First-principles data

a (101) superlattice of rutile TiO2 and SnO2, 1 and 3 cation planes in turn, stress-free, space group Pc, the ideal rutile cell's axes; LDA (remark: not checked against measurements; undoped rutile TiO2 comes out much too soft); average polar shift of Ti in the a direction 0.118 Å; avg. Ti polar shift ∥ b 0.000 Å; mean Ti polar displacement ⟨uc⟩ 0.055 Å; P_ion (formal charges) 6.2 μC cm⁻²